First-principles data

Q: What does DD-RSH-CAM give for Ir on Sb's site in BiSbTe3 [P2/m] (an ordered alloy)?
A: The distance from the Ir atom to its nearest neighbour, Te (charge 0) is 2.68 Å and the displacement of the Ir atom from the lattice site (charge 0) is 0.26 Å.